Calculated properties

r2SCAN + T-matrix and Boltzmann transport predicts that an As_i center in 4H-silicon carbide (4H, q = +5, without phonon-carrier scattering, isotropic average) (remark: this method missed its lab check on dopants that give free carriers; the defect's scattering is probably a little low) has a κ_L at 300 K with 1 × 10¹⁷ defects/cm³ of 427 W/(m·K), a phonon heat conductivity for 1 × 10¹⁸ defects per cubic centimetre at 300 K of 413 W/(m·K), a lattice heat conductivity for 1 × 10¹⁹ defects per cubic centimeter at 300 K of 328 W/(m·K) and a κ_ph (T = 300 K, N_def = 1 × 10²⁰ cm⁻³) of 167 W/(m·K).

RPBE//rev-vdW-DF2 predicts that the SiHCl2 adsorbate on the NiSi(111) slab with mixed Ni–Si termination and a pre-existing adlayer of 8.6 CO units per nm² (cell cross-section 1.16 nm^2) (remark: the same calculation in rev-vdW-DF2 missed its lab check on clean surfaces; the layer rearranges into a higher form than its reference, and a lower one may exist) has a formation energy taking HCl(g), SiH4(g) and H2(g) as reference states of -0.28 eV and a coverage-induced change in adsorption energy from the clean surface (positive if weaker) of 1.61 eV.

r2SCAN+rVV10 predicts that (001)-oriented tetragonal P4mm BaTiO3 sandwiched between SrO-terminated SrRuO3(001) (bottom) and Au(001) (top), with the electrodes shorted (17 cation planes thick, ending in TiO2, cubic perovskite SrRuO3 and fcc Au strained to fit the film, abrupt single-domain model, polarized away from the top interface, reached by spontaneous reversal from the opposite polarity, planes counted from the interface that the polarization points away from) (remark: not checked against measurements) has a cation–anion polar displacement along the film normal in cation plane 13 of 0.14 Å, a cation–anion polar displacement along the film normal in cation plane 14 of 0.12 Å, a cation–anion polar displacement along the film normal in cation plane 15 of 0.14 Å, a cation–anion polar displacement along the film normal in cation plane 16 of 0.13 Å and a cation–anion polar displacement along the film normal in cation plane 17 of 0.10 Å.

rev-vdW-DF2 predicts that an ordered monolayer of the carboxylic acid C7H5F9O2 (R-COOH → RCOO* + ½ H2, R = 1H,1H,2H,2H-perfluorohexyl) on clean Co(0001) single-crystal surface (Γ = 2.72 molecules nm⁻², 1/cell) (remark: not checked against measurements; uncertain by about 0.2 μB) has an adsorption-induced change in the spin magnetic moment of the ferromagnetic slab of -0.1 μB per molecule.

binary-encounter-Bethe (BEB) theory on G0W0 levels//ωB97X-D3(BJ) gives gaseous InMe2Et (name: ethyldimethylindium) (remark: not checked against measurements) an electron energy at the ionization cross section maximum of 72 eV.

r2SCAN gives C on P's site next to Se on P's site in zinc-blende InP (space group F-43m) (charge 0, Cs symmetry, local vibrational mode: the 3rd highest of 3, mainly a stretch of In-C) a harmonic vibrational frequency shift on substituting ¹³C for the defect's ¹²C of -19.1 1/cm.

RPBE predicts that B diffusing along the (20-21)[1-210] STGB of hcp Ru (remark: the same calculation in r2SCAN missed its lab check) has a total activation energy for diffusion along [1-210] of 0.91 eV, a total activation energy for diffusion along [10-1-4] of 3.11 eV, an activation energy in the easiest direction minus the bulk value of -0.75 eV and an activation energy in the easiest direction minus the bulk value, plus the segregation energy of -2.19 eV.

r2SCAN gives amorphous indium hafnium oxide (In:Hf = 5:1 in atomic ratio) with interstitial hydrogen (charge state -1, H forms a hydroxyl on an O with two In neighbours (2.12, 2.31 Å) and one Hf (2.33 Å), nearest other O 1.94 Å from H) (remark: a learned potential made the glass; this method's wavenumbers just missed their lab check) a calculated harmonic O-H stretch frequency of 3412 1/cm, a d(O–H) of 0.983 Å and a Bader charge of H of 0.63 e.

r2SCAN on HSE06 geometries gives La on Zr's site next to interstitial H in ZrSiO4 (space group I41/amd) (charge -1, spin 1/2, about C1 symmetry, nucleus: Zr with 8 O at 2.15 to 2.36 Å, with the most spin) (remark: this charge is never the stable one) a spin density integrated over the atom's Voronoi cell of 0.652 electrons.

r2SCAN+rVV10 predicts that an m-HfO2 (-111) slab in vacuum (P21/c, 6 cation layers) (2 H2O adsorbed per face, 2 Y for Hf and 1 O vacancy per 44 Å² cell, dopants in the outermost cation layer) (remark: this method missed its lab check; includes a lasting rearrangement of the host) has an Y seg. energy vs. mid-slab position (favourable when negative) of -0.987 eV per Y.

binary-encounter-Bethe (BEB) theory on G0W0 levels//ωB97X-D3(BJ) gives gaseous Ge(OEt)4 (name: tetraethoxygermane) (remark: not checked against measurements) a total electron impact ionisation cross-section at 12 eV of 0.639 Å², a total electron impact ionisation cross-section at 15 eV of 3.39 Å², a total electron impact ionisation cross-section at 20 eV of 10.5 Å², a total electron impact ionisation cross-section at 30 eV of 21.4 Å², a total electron impact ionisation cross-section at 50 eV of 31.0 Å² and a total electron impact ionisation cross-section at 70 eV of 33.4 Å².

r2SCAN with semicore states predicts that an O atom (bonded to 4 Zn at 1.92 to 2.02 Å) in amorphous indium-zinc oxide (1:3 In:Zn) (pristine structure from quench run 6) (remark: such values missed their lab check; a learned potential made the glass; the sign means little, as η is near 1) has a ¹⁷O NMR quadrupolar coupling parameter C_Q of -2.70 MHz.

LAK on r2SCAN geometries predicts that a Ga atom (bonded to 4 O; 3.97 Å from the defect) at interstitial H (charge -1; as a hydroxyl; nearest metals Zn at 2.5 Å, Zn at 2.6 Å, Zn at 2.7 Å, Zn at 2.8 Å and Zn at 2.9 Å) in amorphous Ga-Zn oxide (Ga:Zn = 1:5) (remark: such values missed their lab check; a learned potential made the glass; metals trap two of the electrons, and in HSE06 such forms are almost never as stable as charge +1; includes a lasting rearrangement of the glass) has a NQCC C_Q for Ga-71 of 20.3 MHz.

DD-PBE0 on HSE06 geometries predicts that the (Ca_Al–C_Al) defect complex in corundum (alumina) (charge -1, spin 1/2, about C1 symmetry, nucleus: Al with 6 O at 1.83 to 1.97 Å, 2.7 Å from the atom with the most spin) (remark: the isotropic part lacks core polarization) has an isotropic hyperfine parameter a for ²⁷Al of 31.0 MHz and a ²⁷Al dipolar hyperfine coupling b (A_∥ = a_iso + 2b) of 2.32 MHz.

r2SCAN predicts that Co at the Σ9 (221)[1-10] symmetric tilt grain boundary in fcc Ir (substituting for Ir, 1.13 solute atoms per nm²) has a d_min(Co-Ir) of 2.65 Å, a Q_Bader of solute Co of 0.65 e, a normal expansion relative to the clean grain boundary of -0.01 Å and a magnetic moment of the Co solute of 2.05 μB.

r2SCAN gives an O atom (bonded to 3 In and 1 Zn; to 2 In and 1 Zn without the defect; 3.60 Å from the defect) at interstitial H (charge -1; as a hydroxyl; nearest metals Zn at 2.3 Å, In at 2.5 Å, In at 2.7 Å, In at 2.8 Å and In at 2.9 Å) in amorphous indium-zinc oxide (2:1 In:Zn) (remark: such values missed their lab check; a learned potential made the glass; it may ionize in a larger cell; metals trap two of the electrons, and in HSE06 such forms are almost never as stable as charge +1) a ¹⁷O NMR quadrupolar coupling parameter C_Q of -3.05 MHz and a quadrupole asymmetry parameter η of 0.89.

PBEsol predicts that the band of the Si-Cl stretch of Cl bonded to Si (one mode per cell) at the reacting site after the step HfCl4 → HfCl3* + Cl* on bare p(2x2) Si(100) slab with buckled Si–Si dimers (supercell cross-section 1.2 nm²) (remark: the product may have lower forms) has a vibrational frequency in the harmonic approximation of 520 1/cm.

RPBE-D3(0) on r2SCAN+rVV10 geometries predicts that an isolated N atom on free-standing graphene containing a 21.8° tilt GB composed of five- and seven-membered rings (remark: barely checked against measurements) has an adsorption energy at the most favorable site (isolated-atom reference, positive if exothermic) of 2.50 eV, a relative energy at the most stable site, ½ N2 reference of 2.53 eV and an energy relative to an adatom on the pristine sheet, at its deepest site of -1.85 eV.

r2SCAN+rVV10 predicts that the reaction N2H4 → NHNH2* + H* (dissociative adsorption) on adsorbate-free monoclinic WO3(001) (periodic surface cell, 1.08 nm²) (remark: not checked against measurements; a structure isn't fully relaxed; charge probably enters the slab's conduction band, so it's sensitive to the k-mesh and method; its electronic state is in doubt) has a reaction energy ΔE, separated reactants → product, at the most favorable site found of -1.03 eV.

LC-ωPBE-D3(BJ)/SMD//B3LYP-D4 predicts that the aqueous-phase H2O2/HF oxidation of the Si–Si bond in a SiH(SiH3)(OH)-SiH3 cluster representing silicon (microsolvated by 3 additional waters, 1 M etchant with its components preassociated, oxidation in a single step) (remark: this method missed its lab check) has a ΔG_RC relative to isolated reactants (T = 25 °C) of 16.6 kJ/mol, an activation Gibbs energy ΔG‡ with respect to separated reactants, 2 Si–O bonds forming as Si–Si and O–O bonds break, with 3 H transfers, 25 °C of 114.6 kJ/mol and a Gibbs energy ΔG of the post-reactive complex relative to the reactants at infinite separation (25 °C) of -505.3 kJ/mol.

rev-vdW-DF2 predicts that the elementary step Rh(cyclo[CCHCHCHCH])(ads) → Rh(ads) + cyclo[CCHCHCHCH](ads) on the Rh(100) surface (remark: this method puts whole depositions too far uphill; an adsorbate's ring lies on the surface, and has nearly left its metal) has a ΔE_rxn (species adsorbed separately) of 0.50 eV.

r2SCAN+rVV10//rev-vdW-DF2 gives dissociation of adsorbed CH3C(CH2)OH into CH3C(CH)OH* and H* on Al-terminated NiAl(100) (remark: not checked against measurements) a ΔE_rxn (species adsorbed separately) of 0.46 eV.

LAK on r2SCAN geometries gives a Zn atom (bonded to 4 O at 1.88 to 2.31 Å) in amorphous In-Ga-Zn oxide (In:Ga:Zn = 2:3:1) (defect-free, quenched sample 5) (remark: such values missed their lab check; a learned potential made the glass) a ⁶⁷Zn quadrupolar coupling constant C_Q of 38.0 MHz.

HISS predicts that an As DB (neighbors: 2 Ga, 1 Al) near the Al2O3/GaAs(001) interface (As-terminated GaAs) (1.0 Å into the GaAs from interface 2, the lower As-terminated (001) face of GaAs against Al2O3, total charge -1, reaction: As-H + H in a bond of the channel → bare As + H2) (remark: one path at one site in one model; the bonds that change differ from those named; not checked against measurements) has an energy of the final state relative to the initial state of 0.00 eV.